First-principles data

Compound; Space group; Theory; Result
(001)-oriented Ag2CdSiSe3S surface; Cm, monoclinic; r2SCAN; surface energy σ 0.27 J/m^2
Pt2Te2Se; R-3m, rhombohedral; r2SCAN; enthalpy of formation -0.40 eV per atom
NbIBr2Cl; C2/m, monoclinic; r2SCAN+rVV10; total magnetic moment per atom 0.00 μ_B/atom
YBi3S6; R-3, rhombohedral; r2SCAN+rVV10; cell volume per atom 27.4 Å^3/atom